First-principles data

Compound & Space group & Method & Result \\
\hline
trigonal HgMnTeO6 & P312, No. 149 & r2SCAN+U & conduction-band density-of-states effective mass 0.23 m₀; effective density of states for electrons at room temperature 2.7e+18 per cm³; energy separation to the next conduction band of the same spin 1.20 eV; spin splitting between the conduction band edges 0.17 eV; valence-band hole effective mass 1.6 m₀; density of states effective mass of holes 2.5 m₀ \\
triclinic C20H24N8O6S6 & P-1, No. 2 & r2SCAN+rVV10 & conduction-band density-of-states effective mass 6.7 m₀; effective density of states for electrons at room temperature 4.4e+20 per cm³; CB1–CB2 separation 1.33 eV; valence-band hole effective mass 2.2 m₀; density of states effective mass of holes 2.6 m₀; valence-band effective DOS at room temperature 1e+20 per cm³ \\